low-density a-InGaZnO4 model with ρ = 5.53 g·cm⁻³, O atom (bonded to 2 Ga and 1 Zn; 3.14 Å from the defect) at interstitial H (charge +1; as a hydroxyl; nearest metals Zn at 2.5 Å, Ga at 2.5 Å, Zn at 2.5 Å, Ga at 2.7 Å and Zn at 3.0 Å) by r2SCAN meta-GGA (remark: not checked against measurements; a learned potential made the glass; without the cell's charged background, about 0.2 eV higher per unit of positive charge; with the core hole its sign may differ) -> initial-state O 1s core-level binding energy shift relative to the O average in the defect-free film 0.53 eV, O 1s binding energy shift in the initial-state approximation, relative to the same atom without the defect 0.19 eV
amorphous In-Zn mixed oxide with a molar In-to-Zn ratio of 1:3, O atom (bonded to 1 In and 3 Zn; 3.03 Å from the defect) at an O vacancy holding two H (charge 0; as two H on metals; the missing O was bonded to 1 In and 3 Zn; nearest metals Zn at 1.9 Å, Zn at 2.1 Å, Zn at 2.2 Å, In at 2.3 Å and Zn at 3.0 Å) by r2SCAN meta-GGA (remark: not checked against measurements; a learned potential made the glass; with the core hole its sign may differ) -> initial-state O 1s core-level binding energy shift relative to the O average in the defect-free film 0.20 eV, O 1s binding energy shift in the initial-state approximation, relative to the same atom without the defect 0.05 eV